Simulation summary

compound; symmetry; case; method; result
TiCu3; Pmmn; -; PBEsol; V/N 12.4 A^3/atom
Al3B3As4Sb2; P3m1; Te dopant on an As site (Te_As) (site 2 of 4), 1-in-12 replacement; LDA; calculated energy gap between occupied and unoccupied states 0.000 eV